{"formula": "CoPt2Al6", "sg": "Immm", "case": "neutral Co vacancy, Co-rich", "xc": "DFT-r2SCAN", "E_form [eV]": 1.41}